First-principles data

Q: What does r2SCAN+U give for orthorhombic MgCdCo2F8 [Cmmm, no. 65]?
A: The formation enthalpy is -2.7 eV per atom.

Q: What does r2SCAN+rVV10 give for PmTbIn2Te4 [P2/m]?
A: The formation enthalpy is -1.1 eV per atom.

Q: What does r2SCAN+rVV10 give for rhombohedral Pb6HgCl12 [R-3, no. 148]?
A: The formation enthalpy is -1.3 eV per atom.

Task: estimate the DFT-r2SCAN result for hexagonal Zr3Ni2RhZn3 [P-62m, no. 189].
Answer: formation enthalpy -0.5 eV per atom

Task: estimate the r2SCAN+rVV10 result for monoclinic SrPb5Br12 [C2/m, no. 12].
Answer: formation enthalpy -1.2 eV per atom

Q: What does DFT-r2SCAN give for orthorhombic Nb6Mn5Ru [Immm, no. 71]?
A: The formation enthalpy is 0.0 eV per atom.

Task: estimate the DFT-r2SCAN result for tetragonal Hf2TiZn [P4/mmm, no. 123].
Answer: formation enthalpy -0.1 eV per atom

Q: What does DFT-r2SCAN give for orthorhombic Li2Ce2Ge3 [Cmcm, no. 63]?
A: The formation enthalpy is -0.8 eV per atom.

Q: What does DFT-r2SCAN give for monoclinic SrPt2Sb2 [P21/m, no. 11]?
A: The formation enthalpy is -0.9 eV per atom.

Q: What does r2SCAN+U give for trigonal KNaUF6 [P-3, no. 147]?
A: The formation enthalpy is -3.7 eV per atom.

Task: estimate the r2SCAN+rVV10 result for rhombohedral Zr2AsS2 [R-3m, no. 166].
Answer: formation enthalpy -1.6 eV per atom

Task: estimate the DFT-r2SCAN result for Ba2ZnGa4Si3 [P-4m2].
Answer: formation enthalpy -0.3 eV per atom

Task: estimate the DFT-r2SCAN result for orthorhombic Ba2GaAl3 [Pmm2, no. 25].
Answer: formation enthalpy -0.4 eV per atom

Task: estimate the r2SCAN+rVV10 result for Tl3Bi3ZrSe8 [R-3m].
Answer: formation enthalpy -0.7 eV per atom

Q: What does DFT-r2SCAN give for tetragonal TaNb2Zn [P4mm, no. 99]?
A: The formation enthalpy is 0.0 eV per atom.

Q: What does DFT-r2SCAN give for AlSb2O6 [P321]?
A: The formation enthalpy is -1.9 eV per atom.